Task: estimate the RPBE result for interstitial H neighboring Se incorporated on the S sublattice in molybdenite (MoS₂) [P6₃/mmc] (2H polytype, at the measured lattice, charge -1, Cs symmetry).
Answer: length of the defect's H-S bond 1.466 Å

Q: What does ωB97M-V//ωB97X-D3(BJ) give for the gas-phase ion-pair formation e⁻ + P(SiMe3)Cl2 → PCl2⁻ + SiMe3⁺ + e⁻ (remark: not checked against measurements)?
A: The minimum energy thermochemically required for the reaction at 0 K is 7.41 eV.

Q: What does r²SCAN+rVV10 give for Pca2₁ ZrO₂ with 6.25% La on cation sites and 3.12% F on anion sites (stress-free, one quasi-random Zr30La2O62F2 cell)?
A: The mean polar displacement of the anions from their fluorite sites is 0.273 Å.

Q: What does r²SCAN give for Pd migration by the interstitial mechanism in cubic Y2O3 [Ia-3] (path: the lowest for long-range travel, charge 0) (remark: not checked against measurements)?
A: The activation barrier for hopping is 0.41 eV.

Q: What does harmonic transition-state theory on optB88-vdW//rev-vdW-DF2 give for MoF₆* + B* → MoF₅* + BF* on Mo(110) (23.2 B/nm² precoverage) (1.12 nm² cell) (remark: the same calculation in rev-vdW-DF2 missed its lab check on clean surfaces' barriers; a ligand has nearly left the adsorbed molecule; the path's real top is probably higher; only an estimate, as no saddle converged)?
A: The log10 of the reverse rate coefficient in s⁻¹ per surface site at 300 °C, for unit coverages of the reacting species is -0.6.

Q: What does r²SCAN+rVV10 give for Sr-doped polar orthorhombic Hf₀.₅Zr₀.₅O₂ (Pca2₁) with Sr on 3.12% of cation sites and charge-compensating vacancies on 1.56% of O sites (clamped to the polar phase's (111) plane at -1% biaxial strain, in its own lowest orientation, one quasi-random Zr16Hf15SrO63 cell)?
A: The average effective coordination number of O is 3.4 and the average bond distance of O to its bonded neighbors is 2.130 Å.

Q: What does ωB97X-D3(BJ) give for the transition state of the gas-phase protolysis Ta(CH3)3Cl2 + HI → Ta(CH3)2Cl2I + CH4 (singlet path)?
A: The incipient H–C bond distance is 1.63 Å and the H–C Mayer bond order (forming bond) is 0.19.

Task: estimate the r²SCAN molecular dynamics result for the recoil ejection of HfF5 from the surface of initially clean amorphous HfO₂ in which O is replaced by 2 F, 5.0 per square nanometre (kick along the outward normal to the group HfF5 as a whole with ligands that it shared with its neighbours, which has 1 Hf-F and 4 F-Hf bonds to the surface and whose Hf lies 1.87 Å below the highest atom, 1.19 nm² cell at 0 K, one trajectory after a recoil of 13.05 eV) (remark: a learned potential made the glass).
Answer: attractive force drawing HfF₅ back to the surface after 158.9 fs 0.53 eV/Å, attractive force drawing HfF₅ back to the surface after 187.05 fs 0.38 eV/Å and attractive force drawing HfF₅ back to the surface after 214.05 fs 0.36 eV/Å

Task: estimate the r²SCAN+rVV10 result for the reaction Si-O + H2O → Si-OH + H-O of one molecule with one Si-O bond in amorphous phase of TiSi₂O₆ (at one 1.64 Å bond picked for a low product, with the attacked Si bonded to 4 O, and the leaving O to 1 Si and 1 Ti at an angle of 140° to the bond, in the product) (remark: a learned potential made the glass).
Answer: Si(attacked)–O(leaving) distance 3.21 Å, distance of the molecule's oxygen atom from the attacked silicon atom 1.63 Å, r(O_mol···H_transferred) 1.65 Å and separation between the departing oxygen and the hydrogen being transferred 0.99 Å

Task: estimate the r²SCAN result for an additional C atom in a-Ta₅₀N₃₂O₁₈ (mean over cells, without zero-point energy) (remark: not checked against measurements; a most stable site has a host atom moved to another place, and a lower one may have been missed; a cell of the glass isn't fully settled; a learned potential made the glass).
Answer: solution energy per atom at the lowest-energy site, referenced to diamond -1.10 eV

Q: What does ωB97M-V/SMD//B3LYP-D4 give for aq. H₂O₂ oxidation of GeH₂(SiH₃)-SiH₃ (Ge-Si bond, SiGe cluster model) (1 further explicit water, etchant at 1 mol/L, multistep oxidation) (remark: this method missed its lab check; ωB97M-V's barriers for Ge and SiGe are far above those from measured etch rates)?
A: The in vacuo electronic energy contribution to the free energy of activation at 25 °C is 130.7 kJ/mol, the contribution of implicit solvation to the free energy of activation at 25 °C is -41.8 kJ/mol, the ΔZPE term of the free-energy barrier ΔG‡ at 25 °C is 4.2 kJ/mol, the finite-temperature enthalpy correction to the Gibbs free energy barrier (without ZPVE) at 25 °C is -1.7 kJ/mol and the -TΔS term in the Gibbs free energy barrier at 25 °C is 48.9 kJ/mol.

Q: What does r²SCAN with HSE06 band edges give for vanadium (V, which isn't a vacancy) on Ta's site in ferroelectric LiTaO3 [R3c] (remark: less sure for a partly filled d or f shell; the host's gap is unsure; this method missed its lab check)?
A: The E(−/0) - E_VBM is 3.32 eV, the E_CBM - E(−/0) is 2.12 eV, the E(2−/−) - E_VBM is 3.72 eV, the E_CBM - E(2−/−) is 1.72 eV, the E(3−/2−) - E_VBM is 4.69 eV and the E_CBM - E(3−/2−) is 0.74 eV.